DFT results

Within PBEsol+D3(BJ), BiSF (P3m1, #156) is found to have a mean electron mass of 0.47 m_e.
ordered W0.5Mo0.5AsBr (P3m1) was studied in TASK, where its mean electron mass equals 0.58 m_e.
CNH6F (R3m) was studied in r2SCAN, where its mean electron mass equals 0.92 m_e.
anatase (titania) (+0.75% shear strain between [001] and [110]) was studied in PBEsol, where its mean electron mass equals 0.56 m_e. When unstrained TiO2 (anatase, I41/amd) is measured, the electron mass is 1 m_e (single crystal).
Within mBJ, CaAl2ZrO6 (P4/mmm) (on the lattice of SrAl2ZrO6) is found to have a mean electron mass of 0.83 m_e.
Within r2SCAN, BaPb$_2$Te$_3$ (P-3m1, #164) (+0.5% biaxial strain in the (0001) plane) is found to have a mean electron mass of 0.21 m_e.
CuInSiTe$_4$ (I-4, #82) was studied in WC (remark: doubtful), where its mean electron mass equals 0.14 m_e.
Pb4H6Cl10Si4 (P-1) (-3.6% uniaxial strain along [100]) was studied in HSE06+D3(BJ), where its mean electron mass equals 0.95 m_e.
Within r2SCAN, SnZrO$_3$ (P4mm, #99) (+1% uniaxial strain along [110]) is found to have a mean electron mass of 0.34 m_e.
MgZn$_3$Se$_4$ (P-43m, #215) (on the lattice of MgZn3Po4) was studied in r2SCAN, where its mean electron mass equals 0.10 m_e.
Within r2SCAN, Lu$_2$SSe$_2$ (Immm, #71) (+1% uniaxial strain along [001]) is found to have a mean electron mass of 0.39 m_e.
Within OFR2, InAl$_3$AsSb$_3$ (R3m, #160) is found to have a mean electron mass of 0.08 m_e.